DFT results

We ran hybrid DFT (HSE06) on Ba(O2)2 (space group P2_1/c) and found that its calculated band gap is 2.30 eV.
We ran hybrid DFT (HSE06) on HfFe2Pd8 (space group C2/m) and found that its calculated band gap is 0.00 eV.
When Sn2MoF8 (space group P-1) is calculated with hybrid DFT (HSE06), the calculated band gap is 2.21 eV.
When Zn2Sn2Sb3P (space group C2) is calculated with GW (G0W0 from r2SCAN), the calculated band gap is 0.56 eV.
We ran hybrid DFT (HSE06) on CsBe2P3O10 (space group C2/c) and found that its calculated band gap is 7.65 eV.
We ran hybrid DFT (HSE06) on C2H8CdCl3N (space group P21/c) and found that its calculated band gap is 5.63 eV.
We ran hybrid DFT (HSE06) on synchysite-(Ce) (CaCe(CO3)2F) and found that its calculated band gap is 4.70 eV.
When Sr2GaTaO6 (space group I4/m) is calculated with hybrid DFT (HSE06), the calculated band gap is 5.69 eV.